Formula  System  Theory  Remark  Result
amorphous HfO2 with a crystalline Mo3Os overlayer  -  DFT-r2SCAN  a learned potential made the glass; this method failed its lab check  EWF 4.087 eV
BaSiF6(11-20) on top of Y2GeO5(10-1)  -  r²SCAN+rVV10 with HSE06 band edges  -  valence-band edge of BaSiF6 above that of Y2GeO5 -2.75 eV; conduction-band edge of BaSiF6 above that of Y2GeO5 1.70 eV
AlB2-type YSi2(10-10)/monoclinic Al2O3(100)  -  r²SCAN+rVV10  -  shortest nearest-neighbor distance across the interface 2.80 Å; interfacial dipole energy 0.63 eV
PdSe2 on MoTeS  -  HSE06 with r²SCAN's spin-orbit shift  -  computed energy gap of MoTeS 1.490 eV; computed energy gap of PdSe2 2.252 eV
YbHg(100) contact to ferroelectric orthorhombic ZrO2(100)  -  r²SCAN+rVV10 with HSE06 band edges  this method failed a lab check: a barrier's change between two metals on one substrate  n-type barrier height 0.94 eV; p-type barrier height 4.56 eV
interfacial As occupying an Ge-or-Si site in the C49-TiSi2(010)/Si0.5Ge0.5(001) contact  1.62×10¹⁴ cm⁻²  DFT-r2SCAN  the reference site may not be converged; an idealized interface; this method failed its lab check  interfacial segregation energy relative to bulk Si0.5Ge0.5 -1.55 eV; ΔE_seg from C49-TiSi2 -1.42 eV; difference in impurity formation energy, bulk C49-TiSi2 minus bulk Si0.5Ge0.5 -0.13 eV
P21/c SrBiO3(010) on F-43m TiNiSn(110)  -  r²SCAN+rVV10  -  work of separation W_sep 3.69 J/m^2; shortest nearest-neighbor distance across the interface 1.83 Å; interfacial dipole energy -0.42 eV
VP4/3C-SiC(100)  -  r²SCAN with HSE06 band edges  this method failed its lab check  n-type barrier height 0.07 eV; p-type barrier height 2.16 eV
TiCu2Al/6H-SiC(000-1)  -  DFT-r2SCAN  -  energy per unit interface area 1.75 J/m^2
LaCd(110)/BeTe(110)  -  r²SCAN+rVV10  -  shortest nearest-neighbor distance across the interface 2.93 Å; interfacial dipole energy -0.74 eV
MoTeS on SbI3  -  r²SCAN+rVV10 with HSE06 band edges  this method failed a lab check: barrier for holes  valence-band edge of SbI3 above that of MoTeS -0.237 eV
Bi2SeS2 bilayer  -  r²SCAN+rVV10  this method failed a lab check: work of separation  ideal work of separation 0.272 J/m^2
BiOBr/In2Se3-oct heterobilayer  -  r²SCAN+rVV10 with HSE06 band edges  -  conduction-band edge of BiOBr above that of In2Se3-oct 0.536 eV
amorphous HfO2 with a largely disordered Ti3Cd overlayer, with 7 O/nm² at the interface  -  r²SCAN with HSE06 band edges  a learned potential made the glass; doubtful  p-type barrier height 4.354 eV
HfNi2Ga/O-terminated diamond(100)  -  r²SCAN with HSE06 band edges  this method failed its lab check  n-type barrier height 2.96 eV; p-type barrier height 2.34 eV
crystalline MoWC2 on amorphous ZrO2 with 2 O/nm² between them  -  r²SCAN with HSE06 band edges  a learned potential made the glass; doubtful  p-type barrier height 3.429 eV